First-principles data

Q: What does CCSD(T)//ωB97X-D3(BJ) give for the gas-phase ion-pair formation e⁻ + GaH3(thf) → GaH2(thf)⁺ + H⁻ + e⁻ (thf: tetrahydrofuran) (remark: not checked against measurements)?
A: The E_th (thermochemical, 0 K) is 8.05 eV.

Q: What does PBE0-D3(BJ)//ωB97X-D3(BJ) give for dissociative electron attachment to gas-phase TaFCl yielding TaCl⁻ + F (remark: not checked against measurements; includes a large, rough spin-orbit shift; a ground state's spin is unsure)?
A: The E_th (thermochemical, 0 K) is 5.49 eV.

Task: estimate the r²SCAN-D4//ωB97X-D3(BJ) result for the reaction HC3N(g) + e⁻ → NCC(g) + CH⁺(g) + 2e⁻ (parent molecule: cyanoacetylene).
Answer: E_th (thermochemical, 0 K) 20.22 eV

Q: What does r²SCAN-D4//ωB97X-D3(BJ) give for the gas-phase dissociative electron attachment e⁻ + iPrCp → C5H4 (SMILES [C]1C=CC=C1) + iPr⁻ (parent molecule: isopropylcyclopentadienyl radical) (remark: not checked against measurements)?
A: The E_th (thermochemical, 0 K) is 4.41 eV.